Computed values

RPBE gives a Gd5Ru2O12(100) slab in #12 (slab: large) an Ead of H using RPBE of -1.02 eV, a DFT-RPBE CH3 adsorption energy of 0.53 eV and a RPBE-calculated ΔE_ads(H) − ΔE_ads(CH3) of -1.54 eV.